{"compound": "interstitial H near the SiO2/Si0.5Ge0.5(001) interface, with the Si0.5Ge0.5 strained to Si", "system": "site 8.6 Å into the Si0.5Ge0.5 layer from interface 1, +1 charge state bonded to 1 Ge + 1 Si, -1 charge state bonded to 1 Si", "method": "r²SCAN", "remark": "one site in one model; one charge is only metastable; includes a wider rearrangement of the stack; the same calculation in HSE06 missed its lab check", "thermodynamic charge transition level ε(0/-1) referenced to the Si0.5Ge0.5 valence band maximum [eV]": -0.17}
{"compound": "V_As + 2F defect close to the interface of Al2O3 on In0.5Ga0.5As(001) with cation termination", "system": "2.0 Å deep in In0.5Ga0.5As, from interface 1 at its cation-terminated top (001) face bordering Al2O3", "method": "HISS", "remark": "one site in one model; one charge is only metastable; the same calculation in HSE06 missed its lab check", "thermodynamic charge transition level ε(+1/0) referenced to the In0.5Ga0.5As valence band maximum [eV]": 1.45, "thermodynamic charge transition level ε(+1/-1) referenced to the In0.5Ga0.5As valence band maximum [eV]": 1.06}